[GGA-PBEsol] Ni4InSn7 (Amm2): transverse acoustic velocity vT in polycrystalline form = 2.336 km/s, Debye temperature ΘD from the average sound velocity = 294.4 K
[PET-OMat-S (machine-learned potential)] BaZrN2 (I-42d): bulk modulus K = 79 GPa
[mBEEF] Ta2Nb2GeSi (P4mm): density of electronic states g(E) within roughly 0.2 eV on either side of the Fermi level = 0.485 states/eV per atom
[GGA-PBEsol] monoclinic KSbSe2 (C2/c, monoclinic): softest optical mode frequency at q = 0 (negative if unstable) = 42.05 1/cm